| compound | system | method | remark | result |
|---|---|---|---|---|
| amorphous Si₃N₄ with 4.3 NH₂ and 4.3 NH per 100 Å² of surface | reaction N-H* + Ru(EtCp)2 → N-Ru(EtCp)* + EtCpH (Ru(EtCp)2 = bis(ethylcyclopentadienyl)ruthenium) at a full inhibitor layer of methanesulfonic acid (bound by MeSO3H + NH2* → CH3SO3* + NH3; 3.4 per nm²), 1.16 nm² cell, gas at 10 Pa | transition-state theory on optB88-vdW//r2SCAN+rVV10 | not checked against measurements; a higher saddle may lie on the way; its edge-sharing tetrahedra may be unusually reactive; one patch of a glass that a learned potential made; the slab has a lower form; with estimated vibrations | base-10 logarithm of the per-site net rate in s⁻¹ at 150 °C, assuming no competing reactions -41.0; base-10 logarithm of the per-site net rate in s⁻¹ at 250 °C, assuming no competing reactions -33.4; base-10 logarithm of the per-site net rate in s⁻¹ at 350 °C, assuming no competing reactions -28.3 |
| OH-terminated amorphous Al₂O₃ (7.2 OH nm⁻²) | reaction [C5H7O2]* + MoO2Cl2 → Cl* + [C5H7O2]MoO2Cl* at a full inhibitor layer of acetylacetone (enol) (bound by Hacac + OH* → C5H7O2* + H2O; 3.6 per nm²), 1.11 nm² cell, gas at 10 Pa | transition-state theory on optB88-vdW//r2SCAN+rVV10 | not checked against measurements; a product has no bond to the surface, and might desorb; from a constrained structure, not a true saddle; one patch of a glass that a learned potential made; the product can fall back, so it assumes a further step that takes 1 s; the slab has a lower form; with estimated vibrations | base-10 logarithm of the per-site net rate in s⁻¹ at 250 °C, assuming no competing reactions -7.7; base-10 logarithm of the per-site net rate in s⁻¹ at 400 °C, assuming no competing reactions -6.1; base-10 logarithm of the per-site net rate in s⁻¹ at 550 °C, assuming no competing reactions -5.8 |